Simulation summary

| Formula | System | Method | Remark | Mean reaction energy (from zero up to this coverage) [eV] |
|---|---|---|---|---|
| dimerized Ge(100)-(2×1) surface with one Cl per dimer atom, after 18.8 O/nm² are adsorbed | reaction H2O(g) → O(surface) + H2(g), 1.28 nm^2 surface supercell | rev-vdW-DF2//r2SCAN+rVV10 | r2SCAN+rVV10 missed its lab check on metals; a rebuilt layer, which a real surface needn't reach | 0.03 |